Computed values

Li2InI3 (space group P-4m2), at 4 GPa by LDA → volume 27.1 Å³ per atom